[In(NH3)6]³⁺ in aqueous solution (geometry: octahedral, multiplicity: 1) was studied in ωB97M-V/SMD//B3LYP-D4 with no outer waters, where its intrinsic atomic orbital charge on In equals 1.60 e, its mean intrinsic atomic orbital charge per ammonia ligand equals 0.23 e and its intrinsic atomic orbital charge on the most positive H equals 0.347 e.

Within ωB97M-V/SMD//B3LYP-D4 with no outer waters, the aqueous [In(C2O4)3]³⁻ ion (distorted octahedral, singlet, ligand bound by 6 carboxyl O; ligand, in any protonation state: oxalate) is found to have an intrinsic atomic orbital charge on In of 1.57 e and a mean intrinsic atomic orbital charge per oxalate ligand of -1.52 e.

Within ωB97M-V/SMD//B3LYP-D4 with no outer waters, [In(C5H10NO2S)(H2O)4]²⁺ in aqueous solution (pentagonal bipyramidal, singlet, ligand bound by 1 amine N, 1 carboxyl O and 1 thioether S; ligand, in any protonation state: L-methioninate) is found to have an intrinsic atomic orbital charge on In of 1.47 e, an intrinsic atomic orbital charge on the L-methioninate ligand of -0.13 e, a mean intrinsic atomic orbital charge per water ligand of 0.17 e and an intrinsic atomic orbital charge on the most positive H of 0.444 e.

Within ωB97M-V/SMD//B3LYP-D4 with no outer waters, [In(SO3)(H2O)5]⁺ dissolved in water (pentagonal bipyramidal, singlet, ligand bound by 2 O; ligand, in any protonation state: sulfite) is found to have an intrinsic atomic orbital charge on In of 1.53 e, an intrinsic atomic orbital charge on the SO3 ligand of -1.30 e, a mean intrinsic atomic orbital charge per water ligand of 0.15 e and an intrinsic atomic orbital charge on the most positive H of 0.444 e.

Within ωB97M-V/SMD//B3LYP-D4 with no outer waters, [In(C4H4NO2)(H2O)5]²⁺ in aqueous solution (octahedral, singlet, ligand bound by 1 amide N; ligand, in any protonation state: succinimidate) is found to have an intrinsic atomic orbital charge on In of 1.66 e, an intrinsic atomic orbital charge on the succinimidate ligand of -0.45 e, a mean intrinsic atomic orbital charge per water ligand of 0.16 e and an intrinsic atomic orbital charge on the most positive H of 0.446 e.

Within ωB97M-V/SMD//B3LYP-D4 with no outer waters, [In(C2H7O7P2)(H2O)4]²⁺ in aqueous solution (octahedral, singlet, ligand bound by 2 phosphoryl O, protonated at alcohol O and phosphoryl O ×3; ligand, in any protonation state: 1-hydroxyethane-1,1-diphosphonate) is found to have an intrinsic atomic orbital charge on In of 1.68 e, an intrinsic atomic orbital charge on the 1-hydroxyethane-1,1-diphosphonate ligand of -0.40 e, a mean intrinsic atomic orbital charge per water ligand of 0.18 e and an intrinsic atomic orbital charge on the most positive H of 0.457 e.

Within ωB97M-V/SMD//B3LYP-D4 with no outer waters, [In(C3H4N2)2(H2O)4]³⁺ in aqueous solution (octahedral, singlet, ligand bound by 2 ring N, protonated at ring N ×2; ligand, in any protonation state: imidazole) is found to have an intrinsic atomic orbital charge on In of 1.62 e, a mean intrinsic atomic orbital charge per imidazole ligand of 0.33 e, a mean intrinsic atomic orbital charge per water ligand of 0.18 e and an intrinsic atomic orbital charge on the most positive H of 0.443 e.

Within ωB97M-V/SMD//B3LYP-D4 with no outer waters, [In(C4H4O6)(H2O)4]⁺ dissolved in water (octahedral, singlet, ligand bound by 1 alcohol O and 1 carboxyl O, protonated at alcohol O and carboxyl O; ligand, in any protonation state: L-tartrate) is found to have an intrinsic atomic orbital charge on In of 1.66 e, an intrinsic atomic orbital charge on the L-tartrate ligand of -1.33 e, a mean intrinsic atomic orbital charge per water ligand of 0.17 e and an intrinsic atomic orbital charge on the most positive H of 0.447 e.

Within ωB97M-V/SMD//B3LYP-D4 with no outer waters, [In(H3SiO4)(H2O)5]²⁺ in aqueous solution (octahedral, singlet, ligand bound by 1 O, protonated at O ×3; ligand, in any protonation state: silicate) is found to have an intrinsic atomic orbital charge on In of 1.70 e, an intrinsic atomic orbital charge on the H3SiO4 ligand of -0.54 e, a mean intrinsic atomic orbital charge per water ligand of 0.17 e and an intrinsic atomic orbital charge on the most positive H of 0.448 e.

the aqueous [InCl6]³⁻ ion (geometry: octahedral, multiplicity: 1) was studied in ωB97M-V/SMD//B3LYP-D4 with no outer waters, where its intrinsic atomic orbital charge on In equals 0.93 e and its mean intrinsic atomic orbital charge per Cl ligand equals -0.65 e.

Within ωB97M-V/SMD//B3LYP-D4 with no outer waters, [In(C7H5O3)(OH)(H2O)4]⁺ dissolved in water (octahedral, singlet, ligand bound by 1 carboxyl O, protonated at phenolic O; ligand, in any protonation state: salicylate) is found to have an intrinsic atomic orbital charge on In of 1.64 e, an intrinsic atomic orbital charge on the salicylate ligand of -0.62 e, a mean intrinsic atomic orbital charge per water ligand of 0.15 e, an intrinsic atomic orbital charge on the hydroxide ligand of -0.61 e and an intrinsic atomic orbital charge on the most positive H of 0.439 e.

[In(CHN4)(H2O)5]²⁺ in aqueous solution (octahedral, singlet, ligand bound by 1 ring N; ligand, in any protonation state: tetrazolate) was studied in ωB97M-V/SMD//B3LYP-D4 with no outer waters, where its intrinsic atomic orbital charge on In equals 1.69 e, its intrinsic atomic orbital charge on the tetrazolate ligand equals -0.62 e, its mean intrinsic atomic orbital charge per water ligand equals 0.19 e and its intrinsic atomic orbital charge on the most positive H equals 0.449 e.

[In(C4H4O6)(OH)(H2O)2] dissolved in water (distorted octahedral, singlet, ligand bound by 1 alcohol OH and 2 carboxyl O, protonated at alcohol O and coordinated alcohol O; ligand, in any protonation state: L-tartrate) was studied in ωB97M-V/SMD//B3LYP-D4 with no outer waters, where its intrinsic atomic orbital charge on In equals 1.60 e, its intrinsic atomic orbital charge on the L-tartrate ligand equals -1.33 e, its mean intrinsic atomic orbital charge per water ligand equals 0.17 e, its intrinsic atomic orbital charge on the hydroxide ligand equals -0.61 e and its intrinsic atomic orbital charge on the most positive H equals 0.441 e.

Within ωB97M-V/SMD//B3LYP-D4 with no outer waters, [In(N2H5)(OH)(H2O)4]³⁺ in aqueous solution (octahedral, singlet, ligand bound by 1 amine N, protonated at amine N; ligand, in any protonation state: hydrazine) is found to have an intrinsic atomic orbital charge on In of 1.69 e, an intrinsic atomic orbital charge on the N2H5 ligand of 1.09 e, a mean intrinsic atomic orbital charge per water ligand of 0.19 e, an intrinsic atomic orbital charge on the hydroxide ligand of -0.54 e and an intrinsic atomic orbital charge on the most positive H of 0.448 e.